Q: What does RPBE//r2SCAN+rVV10 give for the etch step (*Ge)GeBr3 + HCl(g) → *GeH + GeBr3Cl(g) (HCl breaking the last Ge-Ge back bond; once the site has reacted with 2 Br2) on Br-terminated Ge(100)-(2×1) (one Br per dimer atom) (computational cell spanning 1.28 nm² in the surface plane) (remark: r2SCAN+rVV10 missed its lab check on barriers; a barrierless path may exist; a higher saddle may lie on the way; includes the strain of a crowded layer; may include the relief of strain in an etched pit; other bonds change too; the saddle covers only a later part of the step; the saddle covers only part of the step)?
A: The ΔE‡_rev (adsorbed products → TS) is 2.76 eV.